DFT results

Crystal  System  Theory  Remark  Result
Ag3Ir gate on SiO2  -  r²SCAN  a learned potential made the glass  effective work function 3.983 eV; work function of the separated electrode 4.167 eV; work of separation with slabs frozen at the interface geometry 0.185 J/m²
hexagonal Zr3Al3C5(0001)/cubic KMgF3(100)  -  r2SCAN+rVV10  -  minimum interfacial distance 1.89 Å; interfacial dipole shift 1.68 eV
trigonal Ni2In3(01-11)/chalcopyrite CuInTe2(110)  -  r2SCAN+rVV10  -  minimum interfacial distance 2.48 Å; interfacial dipole shift -0.19 eV
Pb0.5Sr0.5SnO3/KNbO3 heterostructure on a (001) Sr0.5Pb0.5HfO3 substrate  -  a dielectric-dependent hybrid with spin–orbit coupling  -  VBO (Pb0.5Sr0.5SnO3 − KNbO3) 0.138 eV; computed Eg(Sr0.5Pb0.5SnO3) 3.198 eV; computed Eg(KNbO3) 2.697 eV
Al/Ge junction, Al(001) on Ge(001), with substitutional P on the Ge site at the interface  impurity sheet density 1.55×10¹⁴ cm⁻²  HSE06  an idealized interface; the same calculation in r2SCAN failed its lab check  change in the conduction-band Schottky barrier with dopant segregation (doped − undoped) -0.04 eV
chlorine on an interstitial interface site of a TiSi(111) film on Si(001)  impurity sheet density 1.12×10¹⁴ cm⁻²  HSE06  another sort of site lies lower; a lone dopant may differ; an idealized interface; the same calculation in r2SCAN failed its lab check  E(interstitial in Si interior) − E(main interface site) 3.10 eV; energy of an interstitial at the interface relative to the main interface site 0.00 eV; energy difference between the Si-substitutional interface site and the main interface site (former minus latter) -0.37 eV; interstitial site energy in the bulk-like region of TiSi, referenced to the main interfacial site 4.95 eV
In0.375Ga0.625As0.3125Sb0.6875/In0.1875Al0.125Ga0.6875Sb heterostructure on a (110) GaSb substrate  -  HSE06 with spin–orbit coupling  -  CBO (In0.1875Al0.125Ga0.6875Sb − In0.375Ga0.625As0.3125Sb0.6875) 0.466 eV; VBO (In0.375Ga0.625As0.3125Sb0.6875 − In0.1875Al0.125Ga0.6875Sb) -0.152 eV; computed Eg(In0.375Ga0.625As0.3125Sb0.6875) 0.312 eV; computed Eg(In0.1875Al0.125Ga0.6875Sb) 0.627 eV
ZnS(001) with a ZrRu2 overlayer  -  r²SCAN  -  interface energy 0.16 J/m²